DFT results

According to DFT-LDA, Tl substituting for Al in Ag7Al in Fm-3m (1 in 4) (remark: doubtful: it includes the strain energy of another functional's geometry) has a ΔE_sub of 0.73 eV.